Computed values

PET-MAD-S 1.6 (machine-learned potential) gives a neutral vacancy on the K sublattice (9-fold site) in orthorhombic K3Ag2F7 [#68] (24-atom supercell, elemental reference states) a defect formation enthalpy ΔHf of 4.92 eV.
PET-OMat-S (machine-learned potential) gives a neutral S-on-Mo antisite defect in monoclinic WMo2S6 [#8] (36-atom supercell, elemental reference states) (remark: doubtful: it includes the strain energy of another functional's geometry) a defect formation enthalpy ΔHf of 6.13 eV.
SCAN predicts that a neutral vacancy on the vanadium sublattice (next to 4 Ti and 4 V) in cubic TiV3 [#225] (32-atom cell, V-rich growth conditions) (remark: doubtful: it includes the strain energy of another functional's geometry) has a defect formation enthalpy ΔHf of 1.09 eV.
PET-OMat-S (machine-learned potential) predicts that the neutral Ge self-interstitial in monoclinic HfTi2GeO8 [#6] (24-atom supercell, elemental reference states) has a defect formation enthalpy ΔHf of 1.58 eV.
r2SCAN+D3(BJ)-ATM predicts that a neutral vacancy on the Te sublattice (site 2 of 2) in monoclinic Te3Se4 [#12] (35-atom cell, Te-rich growth conditions) (remark: doubtful: it includes the strain energy of another functional's geometry) has a defect formation enthalpy ΔHf of -0.36 eV.
r2SCAN+rVV10 gives a neutral I vacancy in a sheet of AcTlI (24-atom cell, from the pure elements) (remark: doubtful: it includes the strain energy of another functional's geometry) a defect formation enthalpy ΔHf of 3.89 eV.
vdW-DF2 predicts that a neutral N interstitial in TaMnNi14 [P4/mmm] (32-atom cell, from the pure elements) (remark: doubtful: it includes the strain energy of another functional's geometry) has a defect formation enthalpy ΔHf of 1.75 eV.
DFT (PBEsol) gives a neutral vacancy on the Sc sublattice in tetragonal Sc2RhGa8 [#123] (33-atom supercell, elemental reference states) (remark: doubtful: it relaxed to a cell whose proportions differ from the given one's by over 8%) a defect formation enthalpy ΔHf of 2.54 eV.
r2SCAN+SOC gives a neutral vacancy on the Sc sublattice (14-fold site) in rhombohedral Sc3Pd4Ag [#166] (32-atom supercell, elemental reference states) (remark: doubtful) a defect formation enthalpy ΔHf of 2.65 eV.
hybrid DFT (HSE06) gives a neutral vacancy on the N sublattice (site 1 of 5) in monoclinic Hf5TiCN5 [#6] (24-atom supercell, elemental reference states) (remark: doubtful: it includes the strain energy of another functional's geometry) a defect formation enthalpy ΔHf of 3.06 eV.
DFT (r2SCAN) gives the neutral H self-interstitial in cubic K3TeH [#221] (40-atom supercell, elemental reference states) (remark: doubtful) a defect formation enthalpy ΔHf of 1.85 eV.
DFT (PBEsol) predicts that a neutral vacancy on the Ti sublattice in hexagonal Hf5TiN6 [#187] (48-atom supercell, elemental reference states) (remark: doubtful) has a defect formation enthalpy ΔHf of 4.54 eV.
DFT (PBEsol) predicts that a neutral C interstitial defect in monoclinic Ba3Pt7Sn2 [#12] (36-atom supercell, elemental reference states) has a defect formation enthalpy ΔHf of 1.71 eV.
hybrid DFT (HSE06) predicts that a neutral H interstitial in FeZnSnO4 [Imma] (28-atom cell, from the pure elements) (remark: doubtful: it includes the strain energy of another functional's geometry) has a defect formation enthalpy ΔHf of 2.02 eV.
DFT (PBEsol) gives the neutral Ca self-interstitial in hexagonal CaPd2Ga3 [#191] (36-atom supercell, elemental reference states) a defect formation enthalpy ΔHf of 1.40 eV.
DFT (PBEsol) predicts that a neutral Zn-on-Cd antisite defect in tetragonal MgCdZn2O4 [#121] (32-atom supercell, elemental reference states) has a defect formation enthalpy ΔHf of -0.90 eV.